ωB97X-D3(BJ) gives gaseous Hf(NEt2) (name: (diethylamido)hafnium) a distance between the hafnium and nitrogen atoms of 1.986 angstrom.